DFT results

* 2D TaOBrI (NbOI2 prototype), Br top / I bottom, relaxed from a polar start: r2SCAN+rVV10 (remark: it has no polar well) lattice constant along the metal-oxygen chain axis 3.852 Å, lattice constant along the halogen-bridged axis 7.210 Å, metal dimerization (long minus short metal-metal distance across the halogen bridges) 1.192 Å